DFT results

Task: estimate the HSE06 hybrid DFT result for a (11-20)-oriented CsY2TlSe4 surface (P-6m2) (slab thickness = 6.2 Å).
Answer: valence band maximum below the vacuum level 4.49 eV

Task: estimate the PET-OMAD-S (machine-learned potential) result for Si2Ge (P43212).
Answer: ΔEf 0.15 eV per atom